{"formula": "diamond-cubic Ge", "sg": "Fd-3m", "case": "C on Ge's site next to a vacancy of Ge, at the measured lattice, charge -1, spin 1/2, about Cs symmetry, nucleus: Ge with 4 Ge at 2.44 to 2.48 Å, 3.55 Å from the atom with the most spin, mean of 2 alike", "xc": "PBEsol on HSE06 geometries", "remark": "sensitive to the k-mesh; rough, as it's sensitive to the k-mesh; the isotropic part lacks core polarization", "a_iso(⁷³Ge) [MHz]": -12.0, "⁷³Ge dipolar hyperfine constant T (A∥ = a_iso + 2T) [MHz]": -2.17}
{"formula": "hexagonal GeO₂", "case": "germanium–oxygen divacancy (V_Ge–V_O), charge +1, spin 1/2, about C1 symmetry, nucleus: Ge with 4 O at 1.70 to 1.92 Å, part of the defect, 4.25 Å from the atom with the most spin", "xc": "PBEsol on HSE06 geometries", "remark": "the isotropic part lacks core polarization", "a_iso(⁷³Ge) [MHz]": 0.05, "⁷³Ge dipolar hyperfine constant T (A∥ = a_iso + 2T) [MHz]": -0.03}